{"formula": "Sn9Y2Ca", "sg": "P4/mmm, No. 123", "xc": "r²SCAN", "incompressibility [GPa]": 58}